Computed values

Compound & Symmetry & System & Theory & Remark & Result \\
\hline
S in place of O at the 180° domain wall on (010) in polar orthorhombic (Pca21) Hf0.5Zr0.5O2 & - & with the tetragonal pattern reversed and the polar layers in register, which is locally Pbca, cations ordered in planes that alternate along c, charge 0, defect at (0.25, 0.75, 0.25) of the non-polar parent's cell, 3-fold O site, one defect per 53 Å² of wall & r²SCAN+rVV10 & not checked against measurements & binding energy to the wall (positive if they attract) 0.058 eV; size of its energy difference between the two domains 0.001 eV \\
La/Ta co-substituted Pca2₁ HfO2 (La on 6.25% of cation sites, Ta on 6.25% of cation sites) & - & mechanically free, single SQS configuration Hf28La2Ta2O64, uniform polarization flip, spacer layers turn polar and polar layers turn into spacers & HSE06 on r²SCAN+rVV10 geometries & not checked against measurements; may be too low, as this method's own top may lie elsewhere; another path to the same state is lower & switching barrier 25.8 meV per formula unit \\
unsupported (010) nanosheet comprising 3 cationic layers of m-HfO2 (P21/c) & - & pristine surface & PBEsol on r²SCAN+rVV10 geometries & not checked against measurements; it may have no barrier to the lower form; only metastable & surface energy (mean of both faces) 2.16 J/m²; energy relative to the bulk monoclinic (P21/c) phase 1186.1 meV per cation; magnitude of the difference between its faces' vacuum levels 0.00 eV \\
Co/graphene (single adatom) & - & - & PBEsol & the same calculation in r2SCAN+rVV10 missed its lab check on metal adatoms; functionals disagree on its spin & adsorption energy from the free atom (negative if bound) -1.766 eV \\
amorphous In-Zn-O with In:Zn = 1:5 & - & O atom (bonded to 4 Zn; 3.58 Å from the defect) at an O vacancy holding two H (charge +2; as one H on metal and a hydroxyl; the missing O was bonded to 1 In and 3 Zn; nearest metals Zn at 1.9 Å, Zn at 2.2 Å, In at 2.3 Å, Zn at 2.8 Å and Zn at 3.1 Å) & HSE06 on r²SCAN geometries & such values missed their lab check; a learned potential made the glass & quadrupole coupling C_Q of ¹⁷O -3.09 MHz \\
cubic Y6Pt13Al4 & Im-3m & after r2SCAN structural relaxation & LAK + Boltzmann transport with a constant mean free path & the same calculation in r2SCAN missed its lab check & ordinary weak-field Hall coefficient at 295 K (negative if electron-like) 4.45 ×10⁻¹⁰ m³/C \\
Ge(111), with one Cl on each top Ge atom & - & etch step (*Ge)3GeCl + H2O(g) → (*Ge)2GeCl(OH) + *GeH (H2O breaking the Ge-Ge back bond), 1.25 nm² cell & HSE06-D3(BJ)//r²SCAN+rVV10 with a ωB97M-V cluster correction & r2SCAN+rVV10 missed its lab check on barriers & activation barrier (from the adsorbed state) 2.44 eV; transition-state energy (relative to the separated reactants) 2.32 eV; reverse barrier 1.23 eV; overall barrier (largest rise from any state to a later one) 2.44 eV \\
aniline adsorbed on dried amorphous SiO2, with strained, exposed Si and 1.4 free OH per nm² & - & molecular adsorbate, areal density 0.69 nm⁻² & CCSD(T)-corrected RPA+rSE//r²SCAN+rVV10 & this method missed its lab check; one small patch, and a learned potential made the glass; the surface is metastable, as it has a lower form & adsorption energy (negative if bound) -1.80 eV \\
gadolinium-doped Hf0.5Zr0.5O2 in the polar Pca2_1 phase, Gd on 12.5% of cation sites with compensating V_O on 3.12% of O sites & - & (111) film, +2% epitaxial strain, one Hf14Zr14Gd4O62 SQS supercell & r²SCAN+rVV10 & the polar phase is strongly distorted & mean Born effective charge of Gd 4.01 e; mean Born effective charge of Hf 5.18 e; mean Born effective charge of Zr 5.28 e; mean Born effective charge of O -2.62 e \\
gas-phase reaction Al(CH3CH(CH2)CH3)2(CH2CHCH2) → Al(CH3CH(CH2)CH3)(CH2CHCH2) + CH3CH(CH2)CH3 & - & - & rev-vdW-DF2//PBE0-D3(BJ) & not checked against measurements & reaction enthalpy at 298 K 289.5 kJ/mol \\
product-side complex in the gas-phase protolytic ligand exchange Co(CH2CHCH2)(CO)3 + HCl → CoCl(CO)3 + CH3CHCH2 & - & singlet spin state & PW6B95-D3(BJ)//ωB97X-D3(BJ) & not checked against measurements & enthalpy at 298 K relative to the separated reactants -69.1 kJ/mol \\
interstitial oxygen impurity at the (101) twin plane of NiSi (MnP prototype) & - & number of solute atoms per unit GB area = 0.99 nm⁻² & r2SCAN & not checked against measurements; a lower structure may exist & segregation energy from the same sort of site in bulk NiSi (negative if bound) (most stable site) -1.32 eV \\